Calculated properties

Within r²SCAN, monoclinic Ag<sub>2</sub>MgS<sub>3</sub>SeSi (Cm) is found to have a mass density of 4.09 g cm⁻³, a formation energy with respect to competing phases of 56 meV per atom and a crystal binding energy relative to isolated atoms of 3.66 eV atom⁻¹.